{"formula": "Ba5Mg4Ag4", "sg": "I4/m", "case": "(130) surface", "xc": "r²SCAN", "surface formation energy [J m⁻²]": 0.48}
{"formula": "NiCuAl intermetallic", "sg": "Cmcm, no. 63", "case": "(001) surface plane, spin-unpolarized", "xc": "r²SCAN", "surface formation energy [J m⁻²]": 2.05}
{"formula": "mercury cadmium telluride (HgCd4Te5)", "sg": "I-4, no. 82", "case": "(211) surface plane", "xc": "r²SCAN", "surface formation energy [J m⁻²]": 0.33}
{"formula": "SrBiBS4(10-1) surface", "sg": "C2/m, no. 12", "xc": "r2SCAN+rVV10", "surface formation energy [J m⁻²]": 0.30}
{"formula": "Bi2MgSnO6", "sg": "R3", "case": "(2-1-13) surface", "xc": "r2SCAN+rVV10", "surface formation energy [J m⁻²]": 1.17}
{"formula": "magnesium zinc titanium oxide (MgZnTi2O6)", "sg": "R3, no. 146", "case": "(01-15) surface plane", "xc": "r²SCAN", "surface formation energy [J m⁻²]": 1.23}
{"formula": "Sr3Zn2 intermetallic", "sg": "Cmmm, no. 65", "case": "(041) surface plane", "xc": "r²SCAN", "surface formation energy [J m⁻²]": 0.49}
{"formula": "Cu2CdSiSeS3(230) surface", "sg": "Pmn21, no. 31", "xc": "r²SCAN", "remark": "perhaps lowered by a distortion", "surface formation energy [J m⁻²]": 0.33}
{"formula": "CaPr2 intermetallic", "sg": "I4/mmm, no. 139", "case": "(110) surface plane", "xc": "r²SCAN", "surface formation energy [J m⁻²]": 0.72}
{"formula": "SbSiTe3(0001) surface", "sg": "R-3, no. 148", "xc": "r2SCAN+D3", "surface formation energy [J m⁻²]": 0.15}
{"formula": "zinc aluminum oxide (ZnAl5O8)", "sg": "F-43m, no. 216", "case": "(111) surface plane", "xc": "r²SCAN", "surface formation energy [J m⁻²]": 0.26}
{"formula": "ErZnAsO(102) surface", "sg": "P4/nmm, no. 129", "xc": "r2SCAN+rVV10", "surface formation energy [J m⁻²]": 0.96}